Simulation summary

Compound & Symmetry & System & Method & Remark & Engineering shear strain at peak shear stress [%] \\
\hline
cubic NiAl & No. 221 & pure shear stress on the (110) plane in the [001] direction & DFT-PBEsol & not checked against measurements; in r2SCAN an instability sets in before the peak & 24.5 \\
AlN & P63mc & wurtzite structure, in shear on (10-10) along [0001], other stresses relaxed & DFT-r2SCAN & not checked against measurements; in r2SCAN an instability sets in before the peak & 31.5 \\